DFT results

formula	space group	case	functional	refractive index at 589 nm, if that lies below the direct gap with spin-orbit coupling	birefringence at 589 nm, if that lies below the direct gap with spin-orbit coupling
triclinic PbThF8	P-1	gap: HSE06, wavelength: 589, thickness: 500	PBE with spin-orbit coupling, by independent particles and with the shift to HSE06's gap, at 589 nm	1.71	0.025